Computed values

r2SCAN with spin-orbit coupling gives RbPbAt3 (space group R3c) a spin splitting at the conduction edge in r2SCAN of 129 meV, a linear coefficient of the conduction edge's spin splitting in r2SCAN of 2.13 eV Å, a share of Rashba's pattern in the conduction edge's spins in r2SCAN of 100 %, a share of the conduction edge's spins on one axis in r2SCAN of 50 %, an overall share of the conduction edge's spins on one axis in r2SCAN of 50 % and a valley splitting of the valence edge in r2SCAN of 0.000 meV.